Simulation summary

## C5H5NO5S (No. 19)
r²SCAN+rVV10 shifted to the HSE06 gap results
absorption threshold for vertical transitions at α = 1 μm⁻¹: 6.38 eV
computed absorption threshold measured from the band-gap energy: 0.13 eV
absorption threshold for vertical transitions at α = 10 μm⁻¹: 7.03 eV
direct contribution to the absorption coefficient at 589 nm: 0.00 per μm
ideal solar cell efficiency η (thickness L = 0.5 μm, direct absorption): 0.0 %

## SmSeO3Cl (No. 62)
r2SCAN results
m_e*: 3.60 m_e

## Hg3SiS2F6 (No. 164)
r²SCAN+rVV10 results
m_e*: 0.72 m_e

## TcCa2KN4 (No. 31)
HSE06 results
computed E_gap: 3.35 eV

## AlIn3Ir2Ca2 (No. 8)
r2SCAN results
CIE L*: 76
CIELAB red-green coordinate a*: 1
yellowness (b*): 3
C* value in CIELAB color space: 3

## RhRu2 (No. 8)
r2SCAN results
Ru 4d PDOS at E_F (states/eV/Ru atom): 0.82
Rh 4d PDOS at E_F (states/eV/Rh atom): 0.75

## PdRuTi2 (No. 123)
r2SCAN results
reflectance (λ = 450 nm): 50 %
reflectance (λ = 550 nm): 44 %
reflectance (λ = 633 nm): 47 %
reflectance (λ = 650 nm): 47 %

## Ca2N2I (No. 15)
r2SCAN results
⟨q_Bader⟩(Ca): 1.45 e
⟨q_Bader⟩(N): -1.03 e
⟨q_Bader⟩(I): -0.83 e

## Ni3Zr2 (No. 64)
r2SCAN results
Zr 4d PDOS at E_F (states/eV/Zr atom): 1.21
Ni 3d PDOS at E_F (states/eV/Ni atom): 0.67

## Cu2PtMg3Y3 (No. 189)
r2SCAN results
atomic volume: 21.4 Å^3/atom

## C16H28Cl6MnN4 (No. 2)
r²SCAN+rVV10 results
depth of the other spin channel's band edge below the valence band maximum: 1.47 eV
CBM offset between the two spin channels: 0.00 eV

## Sn2UTl3Se6 (No. 12)
r²SCAN+rVV10 results
electron effective mass in a direction tilted 4 degrees from the c axis: 4.9 m_e
electron m* (∥ b): 5.5 m_e
m_e* (4° from a*): 12 m_e

## C20H36I2N4NiO2 (P-1)
r²SCAN+rVV10 results
shear modulus μ: 5.6 GPa
Young's modulus E: 14.5 GPa
Poisson's ratio σ: 0.29
density: 1.86 g/cm^3
bulk modulus of elasticity: 11.0 GPa
universal anisotropy factor A_U: 2.0

## Fr3CmSb2O6 (P-3m1)
r²SCAN shifted to the HSE06 gap results
absorption threshold for vertical transitions at α = 1 μm⁻¹: 3.73 eV
computed absorption threshold measured from the band-gap energy: 0.13 eV
absorption threshold for vertical transitions at α = 10 μm⁻¹: 4.10 eV
direct contribution to the absorption coefficient at 589 nm: 0.00 per μm
ideal solar cell efficiency η (thickness L = 0.5 μm, direct absorption): 0.4 %

## C14H18Cl2N2S2 (No. 14)
r²SCAN + spin-orbit coupling results
band gap E_g including spin-orbit coupling (r2SCAN): 2.31 eV

## Mo2ZnMgN4 (No. 164)
r2SCAN results
single-crystal elastic constant C11: 539 GPa
single-crystal elastic constant C12: 163 GPa
single-crystal elastic constant C13: 89.8 GPa
single-crystal elastic constant C33: 613 GPa
single-crystal elastic constant C44: 68.8 GPa
single-crystal elastic constant C14: -13.4 GPa

## Ru2O2F3 (No. 15)
r2SCAN results
single-crystal elastic constant C44: 129 GPa
single-crystal elastic constant C55: 59.2 GPa
single-crystal elastic constant C66: 66.9 GPa
single-crystal elastic constant C15: 24.6 GPa
single-crystal elastic constant C25: -38.5 GPa
single-crystal elastic constant C35: -25.9 GPa

## AuInTe2 (P-1)
r²SCAN+rVV10 results
energy above hull (E_hull): 44 meV per atom
atomisation energy per atom: 3.11 eV per atom
density: 7.40 g/cm^3
heat of formation with spin-orbit effects included: -0.226 eV per atom

## AuLiF5 (No. 2)
r2SCAN results
computed smallest direct gap including spin–orbit coupling (SOC): 1.44 eV

## boron monoselenide (No. 166)
r²SCAN+rVV10 results
pressure coefficient of the band gap dE_g/dP: -180 meV/GPa
computed change in band gap per unit volumetric strain: 5.48 eV
computed change in the smallest direct energy gap per unit volumetric strain: 2.06 eV
bulk modulus of elasticity: 30.5 GPa

## Sn3GaSc2 (No. 141)
r2SCAN results
spectral width of the hyperbolic regime: 0.00 eV
avg. Im ε_inter for λ from 800 to 2500 nm: 50

## AmB4O7 (No. 31)
r2SCAN results
energy above hull (E_hull): 0.0 meV per atom
atomisation energy per atom: 6.63 eV per atom
density: 6.50 g/cm^3
heat of formation with spin-orbit effects included: -2.692 eV per atom

## Y6ZnIn2 (P-62m)
r2SCAN results
magnitude of C_Q(In): 329 MHz
frequency of the uppermost In NQR line: 54.8 MHz

## CuYSe2 (No. 156)
r2SCAN results
bulk modulus K: 68 GPa

## SnAgF6 (No. 2)
r2SCAN results
electric field gradient V_zz at Ag: -24.7 ×10²¹ V/m²
Ag-site field-gradient asymmetry parameter: 0.02
electric field gradient V_zz at Sn: -11.1 ×10²¹ V/m²
Sn-site field-gradient asymmetry parameter: 0.09

## Ga2SiTe (No. 122)
r²SCAN+rVV10 results
computed smallest direct gap including spin–orbit coupling (SOC): 1.04 eV

## In3RhSc8 (No. 186)
r2SCAN results
σ_abs/V for a small spherical nanoparticle in water at λ = 400–700 nm: 18 μm²/μm³
σ_abs/V for a small spherical nanoparticle in water at λ = 700–1350 nm: 4.6 μm²/μm³

## Sn6Ru4Ca (No. 121)
r2SCAN results
reflectance (λ = 450 nm): 49 %
reflectance (λ = 550 nm): 44 %
reflectance (λ = 633 nm): 41 %
reflectance (λ = 650 nm): 40 %

## Ga2Sr3Ge2 (No. 71)
r2SCAN results
single-crystal elastic constant C11: 114 GPa
single-crystal elastic constant C12: 16.1 GPa
single-crystal elastic constant C13: 20.1 GPa
single-crystal elastic constant C22: 84.7 GPa
single-crystal elastic constant C23: 22.4 GPa
single-crystal elastic constant C33: 92.7 GPa

## SrGe6N8 (No. 44)
r2SCAN results
B/G: 1.64
longitudinal acoustic velocity: 6.46 km/s
transverse elastic wave velocity v_t: 3.75 km/s
mean sound velocity v_m: 4.16 km/s
Debye temperature (Θ_D): 519 K
minimum lattice contribution to the thermal conductivity: 1.4 W/m-K

## brownmillerite Co2Sr2O5 (No. 46)
r²SCAN+U results
DOS at the Fermi level: 0.31 per eV per atom

## Bi2In15Ba2 (No. 166)
r2SCAN results
bare plasma frequency ω_pl: 4.32 eV
root-mean-square Fermi velocity: 6.79 ×10⁵ m/s
ρ_0 × λ: 19.3 ×10⁻¹⁶ Ω m²
minimum plasma energy ħω_p: 4.08 eV
largest principal plasma frequency: 4.76 eV
product of resistivity and electron mean free path along the most favourable axis: 16.5 ×10⁻¹⁶ Ω m²